Computed values

single Sc atom on free-standing monolayer 1H-WS2 with a V_WS3 vacancy complex (one W and three neighbouring S, cut from the upper face), as adsorbed, incident from above, supercell with 77 atoms in the sheet
functional: r2SCAN+rVV10
HOMO energy relative to the vacuum level on the atom's side: -5.52 eV
lowest unoccupied level relative to vacuum on the atom side: -5.17 eV

single Ca adatom on suspended single-layer 1H-MoS2 in which one vertical S pair is replaced by O, adsorption site, 81-atom periodic sheet
functional: HSE06+rVV10 on r2SCAN+rVV10 geometries
remark: the spin state depends on the k-mesh
HOMO energy relative to the vacuum level on the atom's side: -3.74 eV
lowest unoccupied level relative to vacuum on the atom side: -3.29 eV

Zr adatom on freestanding 1H-MoS2 (monolayer) with one Mo atom substituted by Re, adsorption site, 81-atom periodic sheet
functional: HSE06+rVV10 on r2SCAN+rVV10 geometries
HOMO energy relative to the vacuum level on the atom's side: -4.66 eV
lowest unoccupied level relative to vacuum on the atom side: -3.87 eV

lone cadmium atom on a free-standing one-layer InSe membrane with one missing Se atom in the top face, as adsorbed, incident from above, supercell with 63 atoms in the sheet
functional: HSE06+rVV10 on r2SCAN+rVV10 geometries
HOMO energy relative to the vacuum level on the atom's side: -5.68 eV
lowest unoccupied level relative to vacuum on the atom side: -4.07 eV